Simulation summary

compound & space group & case & method & remark & result \\
\hline
orthorhombic Sr3ZnCuO5 & Imm2 & - & DFT-r2SCAN & - & calculated band gap 0.00 eV \\
InGaAl2P3Sb & Cm & - & DFT-PBEsol & doubtful & mean electronic relative permittivity 10.90; long-wavelength refractive index (mean over directions) 3.302 \\
rhombohedral Ta2V3W & R-3m & - & DFT-HSE06 & - & calculated band gap 0.00 eV \\
HfSnZrSe5Te & Cm & - & r²SCAN+rVV10 & - & density of states within about 0.4 eV of the Fermi level 0.146 states/eV per atom \\
NaAgMgSiTe4 & I-4 & - & HISS & - & volume 32.7 Å³ per atom \\
orthorhombic La2Pt2Al & Immm & - & MACE-MPA-0 (machine-learned potential) & - & volume 23.4 Å³ per atom \\
orthorhombic VClBr3 & Pmn21 & - & HSE06+D3(BJ) & - & formation energy -1.18 eV per atom \\
WTaMoRu & P4mm & on the lattice of TiTaMoRu & PBEsol+SOC & - & density of states within about 0.2 eV of the Fermi level 0.695 states/eV per atom; mean Fermi velocity 3.416 10⁵ m/s \\
cubic LuAgZn2 & Fm-3m & - & PET-OMat-S (machine-learned potential) & - & shear modulus (Hill average) 16.31 GPa; Young's modulus (Hill average) 45.73 GPa; Poisson's ratio (Hill average) 0.402; longitudinal speed of sound in a polycrystal 3.219 km/s; transverse speed of sound in a polycrystal 1.305 km/s; elastic Debye temperature 168.1 K \\
tetragonal CuAl7 & P4/mmm & lattice parameters set to AgAl7 values & DFT-HSE06 & - & calculated band gap 0.00 eV \\
NiSiGe & Pmn21 & - & DFT-HSE06 & - & lowest optical phonon at the zone centre (negative if imaginary) 72.88 cm⁻¹ \\
rhombohedral Cs2CaS2O8 & R-3m & - & DFT-PBEsol & - & electron effective mass 0.51 electron masses \\
cubic Co3NiAl4 & Im-3m & - & DFT-r2SCAN & - & formation energy -0.58 eV per atom \\
MoIr5 & P2/m & - & DFT-HSE06 & - & density of states within about 0.4 eV of the Fermi level 0.485 states/eV per atom \\
tetragonal Cs2Na2Mg4SbAs3 & I4mm & -2.4% equibiaxial strain in (001) & DFT-PBEsol & - & energy relative to the unstrained cell 6.374 meV/atom; mean in-plane stress, positive in tension -1.485 GPa \\
CSi3 & P3m1 & - & DFT (LDA) & - & density of states within about 0.2 eV of the Fermi level 0.219 states/eV per atom; mean Fermi velocity 5.021 10⁵ m/s \\
Ba2HgO3 & R-3m & - & MACE-MPA-0 (machine-learned potential) & - & shear modulus (Hill average) 13.41 GPa; Young's modulus (Hill average) 37.32 GPa; elastic constant C11 73.46 GPa; elastic constant C12 40.73 GPa; elastic constant C13 44.54 GPa; elastic constant C33 123.5 GPa \\
CsKNa2Te2 & P-3m1 & - & DFT-PBEsol & - & electron effective mass 0.21 electron masses \\
monoclinic Ru4CuPtAl6 & C2/m & - & MACE-MPA-0 (machine-learned potential) & - & volume 13.6 Å³ per atom \\
tetragonal RuPt3 & P4/mmm & - & DFT-PBEsol & - & bulk modulus 302 GPa \\
YCo2Ni2Sn & Cmmm & - & DFT-PBEsol & - & energy of mixing from YNi4Sn and YCo4Sn in the Cmmm structure 46.26 meV/atom; Poisson's ratio (Hill average) 0.300; longitudinal speed of sound in a polycrystal 5.336 km/s; transverse speed of sound in a polycrystal 2.852 km/s; elastic Debye temperature 387.3 K \\
monoclinic HgGa2PbCl4 & C2/m & - & DFT-PBEsol & - & formation energy -0.75 eV per atom \\
hexagonal Ru5Al3 & P-6m2 & - & r²SCAN-L & - & density of states within about 0.2 eV of the Fermi level 0.718 states/eV per atom \\
orthorhombic Ge2Sn & Imm2 & - & TM & - & volume 26.2 Å³ per atom \\